Computed values

isolated slab of 6 cation layers cleaved from bulk rutile TiO2 (P42/mnm) along the (101) plane, (2×1) surface cell of 50 Å², 5 H2O adsorbed per side / r2SCAN on r2SCAN+rVV10 geometries (remark: not checked against measurements; these methods wrongly put other TiO2 phases below rutile) / energy relative to bulk rutile (P42/mnm) and isolated H2O at 0 K: -138.0 meV per cation